Task: estimate the HSE06 result for AgAuBa<sub>2</sub>Sb<sub>2</sub> (space group #187) (remark: doubtful: it includes the strain energy of another functional's geometry).
Answer: ΔH<sub>f</sub> -0.98 eV atom⁻¹